Simulation summary

HSE gives BaLa$_2$WO$_7$ [P2$_1$/c] a calculated E$_{gap}$ of 4.44 eV.
r²SCAN gives Ca$_2$GeP$_2$ [Cmc2$_1$] a NN Ge–P separation of 2.36 Å and a NN Ca–P separation of 2.90 Å.